gallium arsenide GaAs [F4̄3m], Ga on As's site at the Ga core of the 30° Shockley partial, Burgers vector 1/6⟨112⟩, line along ⟨110⟩, glide plane (111), core structure: glide set, with its core atoms paired along the line, one defect per 16.0 Å of line; r²SCAN (remark: not checked against measurements); (0/-2) transition level above the bulk valence band maximum for the defect at the dislocation core 0.76 eV; charge transition level ε(+1/0) in the bulk, relative to the VBM 0.05 eV; charge transition level ε(0/-1) in the bulk, relative to the VBM 0.21 eV; charge transition level ε(-1/-2) in the bulk, relative to the VBM 0.52 eV
indium phosphide InP [F4̄3m], Be_In at the In core of the 90° Shockley partial dislocation, Burgers vector 1/6⟨112⟩, line along ⟨110⟩, glide plane (111), core structure: glide set, with the double-period reconstruction, one defect per 16.7 Å of line; HSE06 on r2SCAN geometries (remark: not checked against measurements; includes the potential of a charged line, which depends on the cell); (+1/-1) transition level above the bulk valence band maximum for the defect at the dislocation core 1.31 eV